Simulation summary

formula & system & method & remark & result \\
\hline
α-cristobalite SiO2(101) with a single-silanol density of 4.9 nm⁻² & band of the O-H stretch of weakly hydrogen-bonded OH bonded to Si (one mode per cell) at the reacting site after the step Si-O-H* + HfCl4 → Si-O-HfCl3* + HCl (earlier: SiCl4 binds at O-H and loses Cl as HCl, then H2O replaces the grafted group's Cl with OH, releasing HCl (three times)), 1.6 nm² cell & rev-vdW-DF2 & the product may have lower forms & mean bond distance of the stretching bonds 0.985 angstrom \\
fluorinated monoclinic HfO2(-111), with 18.3 F per nm² & one impact of a neutral 25 eV Ar atom, incident along the normal, on a line that passes 1.88 Å from F 1.8 Å above the top and 1.18 Å from F 1.2 Å above the top, slab at 0 K, at the moment of the greatest force on the projectile & r2SCAN molecular dynamics & one trajectory, not a mean & net force on the projectile 16.8 eV/Å; projectile–nearest F distance 1.72 angstrom; depth of the incident particle beneath the highest host atom (negative when above) -2.20 angstrom \\